DFT results

LaPt2CuZn [I-4m2]
functional: r²SCAN
size of the Cu NMR quadrupolar coupling C_Q: 1.79 MHz
highest ν_NQR(Cu): 0.896 MHz
main component V_zz of the EFG tensor at Zn: 0.58 ×10²¹ V/m²
EFG asymmetry (Zn): 0.00
size of the Zn NMR quadrupolar coupling C_Q: 1.72 MHz
highest ν_NQR(Zn): 0.517 MHz

tetragonal CoMnCrO4 (cobalt manganese chromium oxide) [P4122, tetragonal]
functional: r2SCAN+U
size of the Mn NMR quadrupolar coupling C_Q: 41.9 MHz
highest ν_NQR(Mn): 12.2 MHz
main component V_zz of the EFG tensor at Cr: 2.77 ×10²¹ V/m²
EFG asymmetry (Cr): 0.74
size of the Cr NMR quadrupolar coupling C_Q: 10.1 MHz
highest ν_NQR(Cr): 5.47 MHz

orthorhombic H5BNCl [Cmc21, orthorhombic]
functional: r2SCAN+rVV10
size of the B NMR quadrupolar coupling C_Q: 2.22 MHz
highest ν_NQR(B): 1.27 MHz
main component V_zz of the EFG tensor at Cl: 17.0 ×10²¹ V/m²
EFG asymmetry (Cl): 0.01
size of the Cl NMR quadrupolar coupling C_Q: 33.6 MHz
highest ν_NQR(Cl): 16.8 MHz

Sr3Pd2Cu2Ge4 [Immm]
functional: r²SCAN
size of the Cu NMR quadrupolar coupling C_Q: 30.7 MHz
highest ν_NQR(Cu): 16.1 MHz

triclinic BaAu6Ga2Ge2 (barium gold gallium germanide) [P-1, triclinic]
functional: r²SCAN
size of the Ga NMR quadrupolar coupling C_Q: 15.1 MHz
highest ν_NQR(Ga): 8.12 MHz
main component V_zz of the EFG tensor at Ge: -4.56 ×10²¹ V/m²
EFG asymmetry (Ge): 0.71
size of the Ge NMR quadrupolar coupling C_Q: 21.6 MHz
highest ν_NQR(Ge): 3.45 MHz

tetragonal SrIn2Se4 (strontium indium selenide) [I422, tetragonal]
functional: r2SCAN+rVV10
size of the In NMR quadrupolar coupling C_Q: 56.2 MHz
highest ν_NQR(In): 9.12 MHz
main component V_zz of the EFG tensor at Se: -22.8 ×10²¹ V/m²
EFG asymmetry (Se): 0.17

cubic Ba3Zn4Al4 intermetallic [I-43m, cubic]
functional: r²SCAN
size of the Zn NMR quadrupolar coupling C_Q: 4.29 MHz
highest ν_NQR(Zn): 1.29 MHz
main component V_zz of the EFG tensor at Al: 0.93 ×10²¹ V/m²
EFG asymmetry (Al): 0.00
size of the Al NMR quadrupolar coupling C_Q: 3.28 MHz
highest ν_NQR(Al): 0.984 MHz

trigonal LaMgAg2In2 intermetallic [P-3m1, trigonal]
functional: r²SCAN
size of the Mg NMR quadrupolar coupling C_Q: 1.13 MHz
highest ν_NQR(Mg): 0.340 MHz
main component V_zz of the EFG tensor at Ag: 3.11 ×10²¹ V/m²
EFG asymmetry (Ag): 0.00
main component V_zz of the EFG tensor at In: 6.80 ×10²¹ V/m²
EFG asymmetry (In): 0.00